DFT results

We ran optPBE-vdW on Cd substituting for In (site 5 of 6) in In6Al2P5Sb3 (Pm) (1 in 12) and found that its energy of substitution is 0.18 eV.
We ran r2SCAN+D3(BJ)-ATM on the Zn_In⁰ defect in tetragonal In2 Se4 Zn1 (P-42m) (28-atom cell, from the pure elements) and found that its energy of formation is 1.17 eV.